LDA gives brucite MgH2O2 (P-3m1) (+2% biaxial strain in the (0001) plane) a strain-induced change in total energy of 3.826 meV/atom and a mean biaxial stress (tension positive) of 4.283 GPa.
optB88-vdW predicts that NaNbS2 (P63/mmc) (-1.5% [0001] uniaxial strain, lateral dimensions fixed) has an average electron effective mass of 0.58 m0.
PBEsol gives sphalerite zinc telluride (+3% biaxial (001) strain at constant perpendicular cell length) (remark: doubtful) a strain-induced change in total energy of 13.52 meV/atom.
PBEsol predicts that tetragonal germanium(IV) oxide has a cell length a of 4.426 Å, a c of 2.887 Å, a D_calc of 6.144 g/cc, a mean nearest-neighbour distance of 1.885 Å, a smallest first-neighbour distance of oxygen of 1.885 Å and a longest O bond length in the first coordination shell of 1.917 Å. As measured, GeO2 (P42/mnm) has a = 4.403, c = 2.865 Å (rutile) and a density of 6.26 g/cm³ (rutile, X-ray).